Calculated properties

We ran HSEsol on the (010) surface of BaSrZn2O2S2 (Amm2) (9.6 Å film) and found that its VBM depth below vacuum is 5.33 eV.
When the copper indium aluminum oxide Cu3In2AlO6 (C2/m) is calculated with DFT-PBEsol, the G_VRH is 47.12 GPa, the Young's modulus (Voigt–Reuss–Hill average) is 127.8 GPa, the ν (Hill average) is 0.356, the polycrystalline longitudinal sound velocity is 5.886 km s⁻¹ and the polycrystalline shear wave velocity is 2.784 km s⁻¹.
We ran DFT-PBEsol on the (11-20) 2H-LiNbS2 surface (film thickness 6.7 Å) and found that its EA is 3.93 eV.
We ran PBE+D3(BJ) on MnBi2Se2Te2 (R-3m) and found that its orientationally averaged effective hole mass (harmonic average) is 0.220 mₑ and its maximum atom-resolved spin moment is 4.150 μB.